Simulation summary

bilayer with HfNCl on top of In2Se3-tet
functional: HSE06 with r2SCAN's spin-orbit shift
calculated bandgap of In₂Se₃-tet: 1.504 eV
calculated bandgap of HfNCl: 3.373 eV

bilayer with MoTeS on top of MoSSe
functional: HSE06 with r2SCAN's spin-orbit shift
calculated bandgap of MoSSe: 1.938 eV
calculated bandgap of MoTeS: 1.490 eV

bilayer with GaSe on top of HfNBr
functional: HSE06 with r2SCAN's spin-orbit shift
calculated bandgap of HfNBr: 2.972 eV
calculated bandgap of GaSe: 2.983 eV

bilayer with arsenene on top of ZrNI
functional: HSE06 with r2SCAN's spin-orbit shift
calculated bandgap of ZrNI: 1.168 eV
calculated bandgap of arsenene: 2.117 eV